Calculated properties

1. InGaZnO4 with an amorphous structure, O atom (bonded to 3 In and 1 Zn; 3.95 Å from the defect) at interstitial H (charge -1; as a hydroxyl; nearest metals Ga at 2.5 Å, In at 2.7 Å, In at 2.9 Å, In at 2.9 Å and Zn at 3.0 Å): r2SCAN meta-GGA (remark: not checked against measurements; a learned potential made the glass; it may ionize in a larger cell; metals trap two of the electrons, and in HSE06 such forms are almost never as stable as charge +1; includes a lasting rearrangement of the glass; without the cell's charged background, about 0.2 eV higher per unit of positive charge; with the core hole its sign may differ) initial-state O 1s core-level binding energy shift relative to the O average in the defect-free film 0.36 eV, initial-state O 1s core-level binding energy shift relative to the same atom in the defect-free structure 0.08 eV